DFT results

We ran rev-vdW-DF2 on chd adsorbed on Mo(110) precovered with 10.7 H per nm² (1.12 nm² cell, chd: 1,3-cyclohexadiene) and found that its shortest bond from adsorbate C to surface Mo is 2.20 Å, its shortest bond from adsorbate H to surface Mo is 2.14 Å and its longest C-C bond length within the adsorbate is 1.54 Å.